{"compound": "amorphous SiO₂ surface with 4.1 OH nm⁻²", "system": "etch step (*O)3Si(OH) + HF(g) + NH3(g) → (*O)2SiF(OH) + *OH + NH3(g) (HF breaking the Si-O back bond, with NH3 as the proton's relay), at a site where one Si atom starts bonded to O at 1.60, O at 1.63, O at 1.64, O at 1.64 Å, 1.45 nm² cell", "method": "r2SCAN+rVV10", "remark": "this method missed its lab check on barriers; a higher saddle may lie on the way; one patch of a glass that a learned potential made; one site of one small amorphous model; the saddle covers only a later part of the step; the saddle covers only part of the step; the surface is metastable, as it has a lower form", "backward barrier from the adsorbed product state [eV]": 0.58}
{"compound": "Si(111) surface with each topmost Si atom capped by a single CH₃", "system": "etch step (*Si)3Si(CH3) + H2O(g) + H2O(g) → (*Si)2Si(CH3)(OH) + *SiH + H2O(g) (H2O breaking the Si-Si back bond, with a second H2O as the proton's relay), 1.15 nm² cell", "method": "RPBE//r2SCAN+rVV10", "remark": "r2SCAN+rVV10 missed its lab check on barriers; a higher saddle may lie on the way; the saddle covers only a later part of the step; the saddle covers only part of the step", "backward barrier from the surface-bound products [eV]": 3.12}
{"compound": "otherwise H-covered Si(001)-2×1", "system": "reaction SiH3* + H* → SiH2* + H2(g) (elimination from an adsorbed fragment; the group's H leaves with the other site's H) at the two atoms of one dimer (Ge-SiH3 and Ge-H), 2.36 nm² cell", "method": "rev-vdW-DF2//r2SCAN+rVV10", "remark": "not checked against measurements; a spin crossing wasn't calculated; a structure isn't fully relaxed; its electronic state is in doubt; the path's product lies well above the lowest", "backward barrier from the adsorbed products [eV]": 0.00}